Task: estimate the r²SCAN+rVV10 result for the band of the antisymmetric N-H stretch of hydrogen-bonded NH2 bonded to Si (one mode per cell) at the reacting site before the step N-MoCl4* + NH3 → N-MoCl3(NH2)* + HCl (earlier: MoCl5 binds at N-H and loses Cl as HCl; one surface proton had also moved) on β-Si$_{3}$N$_{4}$(0001) functionalized with NH$_{2}$ at 6.0/nm² and NH at 6.0/nm² (cell area 1.5 nm²) (remark: such values missed their lab check in r2SCAN+rVV10).
Answer: harmonic vibrational wavenumber ν̃ 3558 1/cm and harmonic frequency of the deuterated isotopologue (D replacing H) 2620 1/cm

Q: What does r²SCAN+rVV10 give for a gain peak (mostly the Sb-H stretch of SbH2 bonded to Si; the lower in wavenumber of 2 such) in the infrared difference spectrum (after less before, reacting groups only, field normal to the surface, 20 cm-1 line width) of the step SbH3(g) → SbH2* + H* (at the two atoms of one dimer (bare Si and bare Si)) on bare Si(001) slab with the (2×1) reconstruction (cell area 2.4 nm²) (remark: the product may have lower forms)?
A: The harmonic vibrational wavenumber ν̃ is 1863 1/cm.

Q: What does RPBE at r²SCAN's lattice give for Si-site B adjacent to O-site C in quartz (silicon dioxide) [#154] (charge +1, C1 symmetry, local vibrational mode: the highest of 4, mainly a stretch of O-C) (remark: its lab check passed, but had no case like this)?
A: The ω$_{harm}$ is 1451 1/cm.

Task: estimate the ωB97X-D3(BJ) result for gaseous CH2Cl⁺ (singlet, cation of: chloromethyl radical).
Answer: vibrational wavenumber in the harmonic approximation (mode 1 out of 6, lowest first) 1053 1/cm, vibrational wavenumber in the harmonic approximation (mode 2 out of 6, lowest first) 1087 1/cm, vibrational wavenumber in the harmonic approximation (mode 3 out of 6, lowest first) 1172 1/cm, vibrational wavenumber in the harmonic approximation (mode 4 out of 6, lowest first) 1490 1/cm, vibrational wavenumber in the harmonic approximation (mode 5 out of 6, lowest first) 3112 1/cm and vibrational wavenumber in the harmonic approximation (mode 6 out of 6, lowest first) 3246 1/cm

Q: What does r²SCAN+rVV10 give for the band of the bend of OH bonded to Ga (one mode per cell) at the reacting site after the step H2O(g) → OH* + H* (at an adatom and the nearest rest atom (bare Ga and bare Ga)) on clean GaN(0001)-2×2 with Ga adatoms (1.0 nm² cell) (remark: the product may have lower forms)?
A: The harmonic vibrational wavenumber ν̃ is 837 1/cm and the harmonic frequency of the deuterated isotopologue (D replacing H) is 599 1/cm.

Q: What does HSE06 at r²SCAN's lattice give for a native C interstitial in 4H-carborundum (4H polytype, charge 0, Cs symmetry, local vibrational mode: the 2nd highest of 4, an asymmetric Si-C-Si stretch) (remark: the ground state's spin is unsure)?
A: The ω$_{harm}$ is 1038 1/cm.

Q: What does DFT (r2SCAN) give for antisite Si on the Hf sublattice adjacent to a H interstitial defect in hafnon (hafnium orthosilicate) (charge +1, C1 symmetry, local vibrational mode: the 2nd highest of 3, a bend or wag of H across its bond to O)?
A: The ω$_{harm}$ is 1226 1/cm and the harmonic vibrational frequency with ¹⁸O substituted for ¹⁶O at an O site 1.00 Å from the defect H atom is 1223 1/cm.

Task: estimate the RPBE at r²SCAN's lattice result for Hf-site Si adjacent to Hf-site Sn in monoclinic hafnium dioxide (charge 0, C1 symmetry, local vibrational mode: the 3rd highest of 3) (remark: its lab check passed, but had no case like this; may lie within the host's longitudinal optical band).
Answer: ω$_{harm}$ 798 1/cm

Q: What does DFT (r2SCAN) give for Y-site Si in cubic yttrium(III) oxide (charge +1, C2 symmetry, local vibrational mode: the 4th highest of 4) (remark: its lab check passed, but had no case like this)?
A: The ω$_{harm}$ is 723 1/cm and the wavenumber ν̃ in the harmonic approximation (Si-30 replacing Si-28 on the defect's Si site) is 720 1/cm.

Q: What does HSE06 at r²SCAN's lattice give for Al-site Ti adjacent to a H interstitial defect in AlN (aluminium nitride) (charge 0, Cs symmetry, local vibrational mode: the 3rd highest of 3)?
A: The ω$_{harm}$ is 1251 1/cm.

Q: What does ωB97X-D3(BJ) give for gaseous WHCl2 (name: dichlorohydridotungsten)?
A: The vibrational wavenumber in the harmonic approximation (mode 1 out of 6, lowest first) is 85 1/cm, the vibrational wavenumber in the harmonic approximation (mode 2 out of 6, lowest first) is 88 1/cm, the vibrational wavenumber in the harmonic approximation (mode 3 out of 6, lowest first) is 398 1/cm, the vibrational wavenumber in the harmonic approximation (mode 4 out of 6, lowest first) is 409 1/cm, the vibrational wavenumber in the harmonic approximation (mode 5 out of 6, lowest first) is 625 1/cm and the vibrational wavenumber in the harmonic approximation (mode 6 out of 6, lowest first) is 2006 1/cm.

Q: What does r²SCAN+rVV10 give for the band of the bend of OH bonded to Mo and Zn (the higher in wavenumber of 2 such; one mode per cell) at the reacting site after the step O-H* + MoO2Cl2 → O-MoO2Cl* + HCl on OH-terminated wurtzite ZnO(0001) (5.6 bridging OH nm⁻²) (cell area 1.1 nm²) (remark: such values missed their lab check in r2SCAN+rVV10; the slab has an unscreened polarization field; the product may have lower forms)?
A: The harmonic vibrational wavenumber ν̃ is 894 1/cm and the harmonic frequency of the deuterated isotopologue (D replacing H) is 669 1/cm.

Q: What does HSE06 at r²SCAN's lattice give for O-site N adjacent to a H interstitial defect in α-aluminium oxide [#167] (charge +1, C1 symmetry, local vibrational mode: the 2nd highest of 2, a bend or wag of H across its bond to N)?
A: The ω$_{harm}$ is 1141 1/cm.

Task: estimate the ωB97X-D3(BJ) result for gaseous ZnF2 (name: zinc difluoride).
Answer: vibrational wavenumber in the harmonic approximation (mode 1 out of 4, lowest first) 163 1/cm, vibrational wavenumber in the harmonic approximation (mode 2 out of 4, lowest first) 166 1/cm, vibrational wavenumber in the harmonic approximation (mode 3 out of 4, lowest first) 602 1/cm and vibrational wavenumber in the harmonic approximation (mode 4 out of 4, lowest first) 762 1/cm

Q: What does ωB97X-D3(BJ) give for gaseous CrOBr2⁻ (quartet, anion of: dibromooxochromium)?
A: The vibrational wavenumber in the harmonic approximation (mode 1 out of 6, lowest first) is 69 1/cm, the vibrational wavenumber in the harmonic approximation (mode 2 out of 6, lowest first) is 96 1/cm, the vibrational wavenumber in the harmonic approximation (mode 3 out of 6, lowest first) is 169 1/cm, the vibrational wavenumber in the harmonic approximation (mode 4 out of 6, lowest first) is 222 1/cm, the vibrational wavenumber in the harmonic approximation (mode 5 out of 6, lowest first) is 339 1/cm and the vibrational wavenumber in the harmonic approximation (mode 6 out of 6, lowest first) is 1002 1/cm.

Task: estimate the ωB97X-D3(BJ) result for gaseous AlF2I (name: difluoroiodoaluminium).
Answer: vibrational wavenumber in the harmonic approximation (mode 1 out of 6, lowest first) 149 1/cm, vibrational wavenumber in the harmonic approximation (mode 2 out of 6, lowest first) 199 1/cm, vibrational wavenumber in the harmonic approximation (mode 3 out of 6, lowest first) 244 1/cm, vibrational wavenumber in the harmonic approximation (mode 4 out of 6, lowest first) 377 1/cm, vibrational wavenumber in the harmonic approximation (mode 5 out of 6, lowest first) 808 1/cm and vibrational wavenumber in the harmonic approximation (mode 6 out of 6, lowest first) 937 1/cm

Q: What does ωB97X-D3(BJ) give for gaseous BOBr⁻ (doublet, anion of: bromooxoboron)?
A: The vibrational wavenumber in the harmonic approximation (mode 1 out of 3, lowest first) is 191 1/cm, the vibrational wavenumber in the harmonic approximation (mode 2 out of 3, lowest first) is 437 1/cm and the vibrational wavenumber in the harmonic approximation (mode 3 out of 3, lowest first) is 1725 1/cm.

Task: estimate the ωB97X-D3(BJ) result for gaseous VOBr⁺ (doublet, cation of: bromooxovanadium).
Answer: vibrational wavenumber in the harmonic approximation (mode 1 out of 3, lowest first) 188 1/cm, vibrational wavenumber in the harmonic approximation (mode 2 out of 3, lowest first) 418 1/cm and vibrational wavenumber in the harmonic approximation (mode 3 out of 3, lowest first) 1213 1/cm

Q: What does DFT-PBEsol give for the band of the bend of GeH bonded to three Ge (mixed with the wag of AsH2 bonded to Ge; 5 modes per cell) at the reacting site after the step AsH3(g) → AsH2* + H* (at two bonded surface atoms (bare Ge and bare Ge)) on otherwise H-passivated (110) surface of Ge (cell area 1.4 nm²) (remark: the product may have lower forms)?
A: The harmonic freq. (intensity-weighted avg.) is 545 1/cm.

Task: estimate the ωB97X-D3(BJ) result for gaseous AlOCl⁺ (doublet, cation of: chlorooxoaluminium).
Answer: vibrational wavenumber in the harmonic approximation (mode 1 out of 4, lowest first) 153 1/cm, vibrational wavenumber in the harmonic approximation (mode 2 out of 4, lowest first) 160 1/cm, vibrational wavenumber in the harmonic approximation (mode 3 out of 4, lowest first) 543 1/cm and vibrational wavenumber in the harmonic approximation (mode 4 out of 4, lowest first) 962 1/cm

Q: What does DFT (r2SCAN) give for O-site C adjacent to a H interstitial defect in cubic indium sesquioxide (charge +1, C1 symmetry, local vibrational mode: the 5th highest of 6, mainly a stretch of In-C) (remark: its lab check passed, but had no case like this)?
A: The ω$_{harm}$ is 696 1/cm and the harmonic frequency with ¹³C substituted for ¹²C at the defect C atom is 671 1/cm.

Q: What does ωB97X-D3(BJ) give for gaseous BiOCl⁺ (doublet, cation of: chlorooxobismuth)?
A: The vibrational wavenumber in the harmonic approximation (mode 1 out of 3, lowest first) is 142 1/cm, the vibrational wavenumber in the harmonic approximation (mode 2 out of 3, lowest first) is 417 1/cm and the vibrational wavenumber in the harmonic approximation (mode 3 out of 3, lowest first) is 638 1/cm.

Q: What does DFT-PBEsol give for the band of the torsion of CH3 bonded to Si (2 modes per cell) at the reacting site after the step C-H* + SiMe3(NMe2) → C-SiMe3* + HNMe2 on (111)-oriented diamond with hydrogen termination (one H per topmost C) (cell area 0.9 nm²) (remark: the product may have lower forms; less sure, as it couples to atoms that were held)?
A: The harmonic freq. (intensity-weighted avg.) is 319 1/cm.

Task: estimate the ωB97X-D3(BJ) result for gaseous HfCl(OH) (name: chloro(hydroxo)hafnium).
Answer: vibrational wavenumber in the harmonic approximation (mode 1 out of 6, lowest first) 50 1/cm, vibrational wavenumber in the harmonic approximation (mode 2 out of 6, lowest first) 371 1/cm, vibrational wavenumber in the harmonic approximation (mode 3 out of 6, lowest first) 462 1/cm, vibrational wavenumber in the harmonic approximation (mode 4 out of 6, lowest first) 471 1/cm, vibrational wavenumber in the harmonic approximation (mode 5 out of 6, lowest first) 706 1/cm and vibrational wavenumber in the harmonic approximation (mode 6 out of 6, lowest first) 3994 1/cm